According to HSE12s, CuPtLaCa (space group Amm2, no. 38) has a cell volume per atom of 25 Å³ per atom.
According to HSE06, RbAu2PSe4 (space group I222) (at 1.5 GPa) has a cell volume per atom of 28 Å³ per atom.